Simulation summary

moganite (silica), copper on the silicon site (Cu$_\text{Si}$) by the study of a defect (r²SCAN, along one configuration coordinate) -> full width at half maximum of the defect emission at 300 K 0.71 eV, total Huang-Rhys (HR) factor of the defect centre 9.2
Ta$_{2}$Mo (103) (No. 139) by r2SCAN meta-GGA -> surface energy per unit area 2.77 J m⁻²
K2AuI (I41/amd) by HSE06 hybrid DFT -> computed min. direct gap 3.68 eV, computed SOC-corrected band gap 3.55 eV
CuInSnSe4 (I-4) by HSE06 hybrid DFT -> computed electronic band gap 1.26 eV [expt.: CuInSnSe4 (tetragonal): band gap 0.71 eV]
Th$_{3}$Al$_{4}$ (No. 71) by r²SCAN+rVV10 -> surface energy of the most stable facet and termination 1.18 J m⁻², work function ϕ of the energetically favoured termination of the easiest-to-form crystal face 2.74 eV
RhTa3S6 (P6322) by r²SCAN+rVV10 (remark: with most of the surface rearranged) -> crystal elongation from the Wulff construction 1, flatness of the Wulff construction 1.51, percentage of total facet area from the dominant form in the equilibrium morphology 40 %, ⟨γ⟩_Wulff 1.26 J m⁻², energy of formation of a 5 nm nanocrystal -0.990 eV per atom, sphericity Ψ of the equilibrium particle shape 0.92
La$_{4}$Al$_{3}$O$_{10}$ (No. 139) by r²SCAN+rVV10 -> ρ 6.73 g/cm^3, E$_{compound}$ − E$_{competing}$ phases 41 meV/atom, cohesive energy 6.93 eV per atom, Fermi-level density of states 0.14 per eV per atom
Hf$_{2}$TiNbO (No. 123), nonmagnetic calculation by r2SCAN meta-GGA -> formation enthalpy -1.08 eV per atom